{"compound": "amorphous Si3N4 with 4.3 NH2 and 4.3 NH per nm²", "system": "reaction N-H* + WCl5 → N-WCl4* + HCl at a full inhibitor layer of acetic acid (bound by AcOH + NH2* → C2H3O2* + NH3; 4.3 per nm²), less one molecule per cell,, 1.16 nm² cell, gas at 10 Pa", "method": "transition-state theory on rev-vdW-DF2//r²SCAN+rVV10", "remark": "not checked against measurements; an unconfirmed saddle; its edge-sharing tetrahedra may be unusually reactive; one patch of a glass that a learned potential made; the slab has a lower form; with estimated vibrations", "log10 of the net rate per site in s⁻¹ at 250 °C, for this reaction in the absence of competing ones": -4.4, "log10 of the net rate per site in s⁻¹ at 400 °C, for this reaction in the absence of competing ones": -3.7, "log10 of the net rate per site in s⁻¹ at 550 °C, for this reaction in the absence of competing ones": -3.2}
{"compound": "P21/c-phase ZrO2 doped with yttrium (6.25% of cations), with oxygen vacancies on 1.56% of oxygen sites for charge compensation and on another 3.12% without compensation", "system": "fully relaxed, single Zr30Y2O61 SQS", "method": "HSE06 on r²SCAN+rVV10 geometries", "remark": "not checked against measurements", "total energy difference with respect to the polar Pca2_1 polymorph [meV per formula unit]": -44.3}
{"compound": "the gas-phase reaction Al(CH3CH(CH3)O)(CH3)2 + Si(NH2)(OSiH3)3 → Al(NHSi(OSiH3)3)(CH3CH(CH3)O)(CH3) + CH4", "system": "second reactant: a molecular model of an amino group on oxide; surface modeled: silicon oxynitride", "method": "ωB97X-D3(BJ)", "remark": "the new group bends back onto the metal, which a surface may not allow", "Al-N bond length in the first product (bond formed by the reaction) [Å]": 1.86, "MBO(Al–N) for the new bond in the first product": 0.85, "Hirshfeld charge of Al in the first product [e]": 0.53}
{"compound": "SrZn11", "space_group": "I41/amd", "system": "r2SCAN structure", "method": "r²SCAN", "areal ballistic conductance for transport normal to the (001) plane [×10¹⁵ S/m²]": 0.273, "areal ballistic conductance for transport normal to the (100) plane [×10¹⁵ S/m²]": 0.317, "areal ballistic conductance for transport normal to the (110) plane [×10¹⁵ S/m²]": 0.311, "areal ballistic conductance for transport normal to the (101) plane [×10¹⁵ S/m²]": 0.300, "areal ballistic conductance for transport normal to the (111) plane [×10¹⁵ S/m²]": 0.309}
{"compound": "vanadium on Pt's site in free-standing monolayer 1T-PtSe2", "method": "HSE", "remark": "such sites, shapes and spins missed their lab check", "shortest V–Se bond length, charge state +1 [Å]": 2.35, "V Bader charge, charge state +1 [e]": 1.44, "net spin magnetic moment (q = 0) [μB]": 1, "shortest V–Se bond length, charge state 0 [Å]": 2.39, "V Bader charge, charge state 0 [e]": 1.49, "net spin magnetic moment (q = -1) [μB]": 2}
{"compound": "cubic LiAg2Ge", "space_group": "Fm-3m, no. 225", "method": "r²SCAN", "remark": "not checked against measurements; the phonons aren't converged", "resistivity–mean free path product, constant-λ approximation [×10⁻¹⁶ Ω m²]": 11.8}
{"compound": "rupture of the silicon–chlorine bond in Si(OSiH3)2(OH)-Cl (a molecular model of SiO2 with residual chlorine) by the OH⁻ ion in aqueous medium", "system": "explicit solvation by 3 extra waters, 1 molar etchant, direct channel, not via an adduct", "method": "r²SCAN-D4/SMD//B3LYP-D4", "remark": "this method missed its lab check", "complexation free energy at 25 °C (reactant complex minus separated reactants) [kJ mol⁻¹]": -32.5, "Gibbs energy of activation Δ‡G with respect to the separate reactants (Si-O forms as Si-Cl breaks, transfer of 3 H, T = 25 °C) [kJ mol⁻¹]": 15.2, "Gibbs free energy change from the separated reactants to the product complex at 25 °C [kJ mol⁻¹]": -117.9}
{"compound": "NH3/Ti(0001), clean surface", "system": "non-dissociative adsorption, θ = 0.84 nm⁻²", "method": "r²SCAN+rVV10", "remark": "the slab's magnetism is unchecked; the slab's magnetism is probably much exaggerated", "work function shift upon adsorption [eV]": -0.70, "absolute Hirshfeld spin moment of the adsorbate [μB]": 0.17}
{"compound": "amorphous Al2O3 with 7.2 F per nm²", "system": "MoOCl4 adsorbed, 1.11 nm² cell", "method": "transition-state theory on r²SCAN+rVV10", "remark": "not checked against measurements; includes a rearrangement of the surface; one patch of a glass that a learned potential made; the slab has a lower form", "molecular desorption activation energy from the local Arrhenius slope at 250 °C [eV]": 1.15, "log10 of the prefactor of molecular desorption in s⁻¹ at 250 °C": 17.2, "log10 of the molecular desorption rate constant in s⁻¹ at 150 °C": 3.5, "log10 of the molecular desorption rate constant in s⁻¹ at 250 °C": 6.2, "log10 of the molecular desorption rate constant in s⁻¹ at 350 °C": 7.9, "log10 of the molecular desorption rate constant in s⁻¹ at 450 °C": 9.2}
{"compound": "gaseous NbF5(OH2)", "system": "name: aquapentafluoroniobium", "method": "ωB97M-V//ωB97X-D3(BJ)", "remark": "not checked against measurements", "adiabatic ionization energy (rearranged cation) [eV]": 11.71, "vertical electron affinity (VEA) [eV]": 0.70, "adiabatic EA [eV]": 1.67, "vertical detachment energy of the anion [eV]": 2.64}
{"compound": "clean (111) surface of copper", "system": "reaction Hf(NEtMe)4 → Hf(NEtMe)3* + NEtMe* (Hf(NEtMe)4 = tetrakis(ethylmethylamido)hafnium), lateral cell area 1.48 nm², under 10 Pa of gas", "method": "transition-state theory on r²SCAN+rVV10", "remark": "this method missed its lab check on sticking probabilities; the product can fall back, so it assumes a further step that takes 1 s", "log10 of the net rate per site in s⁻¹ at 150 °C, for this reaction in the absence of competing ones": 3.5, "log10 of the net rate per site in s⁻¹ at 250 °C, for this reaction in the absence of competing ones": 2.9, "log10 of the net rate per site in s⁻¹ at 350 °C, for this reaction in the absence of competing ones": 0.1, "log10 of the net rate per site in s⁻¹ at 450 °C, for this reaction in the absence of competing ones": -2.1}
{"compound": "amorphous SiO2 with 4.1 OH per nm²", "system": "reaction O-[C4H12NSi]* + RuCp2 → O-Ru(C5H5)* + [C4H12NSi]C5H5 (RuCp2 = bis(cyclopentadienyl)ruthenium) at a full inhibitor layer of bis(dimethylamino)dimethylsilane (bound by SiMe2(NMe2)2 + H* → SiC4H12N* + C2H7N; 2.1 per nm²), 1.45 nm² cell", "method": "ωB97M-V//r²SCAN+rVV10", "remark": "not checked against measurements; one patch of a glass that a learned potential made; the slab has a lower form", "final-state energy with products adsorbed, relative to reactants at infinite separation [eV]": 3.08, "ΔE_r for non-interacting reactants going to non-interacting products [eV]": 3.74}